Simulation summary

According to DFT (r2SCAN), Hf₅Ge₄ (P4₁2₁2, #92) has a formation enthalpy of -0.76 eV/atom.
At the DFT (r2SCAN) level, Ca2Ag17 (R-3m) shows a calculated band gap of 0.00 eV.
According to DFT (r2SCAN), the (11-20) surface of Ni3AuN (P63/mmc) (no spin) has an electron work function of 4.96 eV.
According to r2SCAN+rVV10, against HSE06's band edges, a hydrogen interstitial in TeSe₂ (C2, #5) has a donor level below the CBM of 0.58 eV, an acceptor ionization energy ΔEA from the valence band edge of 0.74 eV, a distance of the deepest charge transition level from the closer band edge of 0.58 eV and a formation energy of H_i⁺ at the VBM relative to H₂ gas of 0.96 eV.
At the DFT (r2SCAN) level, ScTc₂ (Fd-3m, #227) shows a ρ of 7.94 g/cm3, an E_coh per atom of 5.80 eV/atom and a D(EF) of 0.916 per eV per atom.
According to DFT (r2SCAN), CaSi4O9 (P21/c) has a ρ of 2.50 g/cm3, a ΔE vs. competing phases of 66 meV per atom and an E_coh per atom of 6.36 eV/atom.
According to DFT (r2SCAN), the (10-10) surface of W8C7 (P-6m2) has a surface energy γ of 3.10 J m-2.
According to hybrid DFT (HSE06), LaAl₂N₃ (Cmc2₁, #36) has a calculated smallest direct band-gap energy Eg,dir of 2.94 eV.